Computed values

CdPbCl6 (R-3) was studied in DFT (r2SCAN), where its electron effective mass equals 0.55 mₑ.